{"compound": "Sc2AlN3", "space_group": "Immm", "method": "DFT-PBE", "formation energy [eV per atom]": -1.56}
{"compound": "InAlSe3", "space_group": "#194", "method": "SevenNet-l3i5 (machine-learned potential)", "formation energy [eV per atom]": -0.55}
{"compound": "InSc3SeTe5", "system": "sheet", "method": "DFT-PBEsol", "formation energy [eV per atom]": -0.89}
{"compound": "Cs6ZnSnS6", "space_group": "#8", "method": "DFT-PBE", "remark": "doubtful: it includes the strain energy of another functional's geometry", "formation energy [eV per atom]": -1.04}
{"compound": "CdRuPSb", "space_group": "R3m", "method": "PET-OMAD-S (machine-learned potential)", "formation energy [eV per atom]": 0.06}
{"compound": "AsGa2AlN4", "space_group": "#6", "method": "PET-MAD-S 1.6 (machine-learned potential)", "formation energy [eV per atom]": -0.43}
{"compound": "Cd5HgTe6", "space_group": "#164", "method": "DFT-PBE", "remark": "doubtful: it includes the strain energy of another functional's geometry", "formation energy [eV per atom]": -0.22}
{"compound": "Fe3CoB4", "space_group": "#6", "method": "PET-OMat-S (machine-learned potential)", "formation energy [eV per atom]": -0.36}
{"compound": "alpha-LaC2", "method": "DFT-PBEsol", "formation energy [eV per atom]": -0.14, "lab value": "formation enthalpy = -17 kcal/mol (298 K)"}
{"compound": "CsNaH2O2", "space_group": "#6", "method": "PBE+D3", "formation energy [eV per atom]": -1.40}
{"compound": "InBNP", "space_group": "#156", "method": "rev-vdW-DF2", "formation energy [eV per atom]": 0.21}
{"compound": "ordered Hf0.5Zr1.5Cu", "space_group": "#10", "method": "DFT-PBE", "formation energy [eV per atom]": -0.15}
{"compound": "ZrMoCN", "space_group": "P3m1", "method": "vdW-DF-cx", "formation energy [eV per atom]": -0.70}
{"compound": "anatase HfO2", "method": "DFT-r2SCAN", "formation energy [eV per atom]": -3.90, "lab value": "HfO2 (phase not stated): formation enthalpy = -271 kcal/mol (298 K)"}
{"compound": "In4Al2N3P3", "space_group": "Cm", "method": "DFT-PBE", "formation energy [eV per atom]": -0.17}
{"compound": "HfPt3S8", "space_group": "#12", "method": "DFT (LDA)", "remark": "doubtful: it includes the strain energy of another functional's geometry", "formation energy [eV per atom]": -0.75}
{"compound": "Cs2Pb2H3Br3", "space_group": "#25", "method": "SevenNet-l3i5 (machine-learned potential)", "remark": "doubtful: it relaxed to a cell whose proportions differ from the given one's by over 8%", "formation energy [eV per atom]": -0.58}
{"compound": "TiPO4", "space_group": "#63", "method": "DFT-PBE", "formation energy [eV per atom]": -2.45}
{"compound": "HfSnSe4", "space_group": "#10", "method": "DFT (LDA)", "remark": "doubtful: it includes the strain energy of another functional's geometry", "formation energy [eV per atom]": -0.77}
{"compound": "Au3PS3", "space_group": "#161", "method": "DFT-PBEsol", "formation energy [eV per atom]": -0.04}
{"compound": "Mo3Se4Te2", "space_group": "#164", "method": "DFT-PBE", "remark": "doubtful: it includes the strain energy of another functional's geometry", "formation energy [eV per atom]": -0.29}
{"compound": "V4Sb2O9", "space_group": "#55", "method": "PBE+U", "formation energy [eV per atom]": -2.24}
{"compound": "TlCuSnN2", "space_group": "#115", "method": "DFT-r2SCAN", "formation energy [eV per atom]": 0.68}
{"compound": "PbCa3O4", "space_group": "C2/m", "method": "MACE-MPA-0 (machine-learned potential)", "formation energy [eV per atom]": -2.57}